Computed values

According to PBE, NpMgGe (space group P4/nmm, no. 129) has a magnetic moment per atom of 1.6 μ_B/atom. According to r2SCAN, Y2ZrGe2 (space group P4/mbm, no. 127) (remark: the magnetic order is undecided) has a magnetic moment per atom of 0.0 μ_B/atom.